Simulation summary

Crystal; Symmetry; Functional; Result
orthorhombic V2ZnMgO6; Amm2; PBEsol; mean distance from Zn to its 5 nearest neighbours 2.035 Å
monoclinic CdZn3Y2Mg; Cm; r2SCAN; "mean distance from Zn to its 5 nearest neighbours 2.750 Å; mean distance from Cd to its 5 nearest neighbours 2.736 Å"
monoclinic Cd2Zn2Y2Mg; C2/m; r2SCAN; "mean distance from Zn to its 5 nearest neighbours 2.702 Å; mean distance from Cd to its 5 nearest neighbours 2.879 Å"